DFT results

crystal  space group  method  result
trigonal LiAgBr2  P3m1  r2SCAN+rVV10  mean atoms-in-molecules (AIM) basin volume for Li 3.9 Å3; mean atoms-in-molecules (AIM) basin volume for Ag 24.4 Å3; mean atoms-in-molecules (AIM) basin volume for Br 39.7 Å3
tetragonal Sc4Ag3Al  P4/mmm  r²SCAN  mean atoms-in-molecules (AIM) basin volume for Sc 12.2 Å3; mean atoms-in-molecules (AIM) basin volume for Ag 27.6 Å3; mean atoms-in-molecules (AIM) basin volume for Al 26.7 Å3